crystal; space group; theory; formation energy [eV per atom]
Sn3Si3N8; C2; PET-MAD-S 1.6+D3(BJ) (machine-learned potential); -0.50